crystal & symmetry & case & theory & remark & result \\
\hline
ordered Mg0.75Hg0.25O & P4/mmm & - & rMS-RPBEl & - & calculated bandgap 0.00 eV \\
CaCuGa2Si & Imm2 & - & r²SCAN & - & formation enthalpy -0.40 eV per atom \\
AgIr2Cu & P4/mmm & - & r²SCAN & - & near-Fermi-level density of states (DOS, window half-width ≈ 0.2 eV) 1.452 states/eV per atom; average Fermi velocity 3.257 10⁵ m/s; Drude plasma energy ħω_p averaged over directions 6.903 eV; intraband plasma frequency ω_p (E ∥ ab) 7.803 eV; Drude plasma energy ħω_p along the c axis 4.604 eV; ⟨ρλ⟩ (orientational average) 5.396 10⁻¹⁶ Ω m² \\
zinc-blende GaN & F-43m & +3% biaxial strain in the (110) plane, other dimensions held & r²SCAN & - & mean nearest-neighbour (NN) spacing 1.980 Å; shortest bond length from Ga to its first coordination sphere 1.980 Å; longest Ga bond length in the first coordination shell 2.001 Å \\
inverse Heusler Mn2FeAl & F-43m & - & GGA-PBEsol & doubtful & lowest optical-branch frequency at the BZ center (negative for an imaginary mode) 198.0 1/cm \\
HfAuCu4 & F-43m & -1% biaxial strain in the (001) plane & GGA-PBEsol & without LO-TO splitting & highest optical phonon frequency at Γ 354 1/cm \\
PbSn2ZnS4 & Cm & -1.5% biaxial strain in the (100) plane & HSEsol & - & calculated smallest direct gap 1.498 eV; strain energy per atom 1.967 meV per atom; mean biaxial stress (tension positive) -0.879 GPa \\
HfRuCoAl & F-43m & - & r²SCAN & - & near-Fermi-level density of states (DOS, window half-width ≈ 0.2 eV) 0.057 states/eV per atom; Voigt–Reuss–Hill shear modulus 119.9 GPa; Hill-averaged Young's modulus 301.1 GPa; elastic stiffness c11 377.1 GPa; elastic stiffness c12 119.4 GPa; elastic stiffness c44 114.3 GPa \\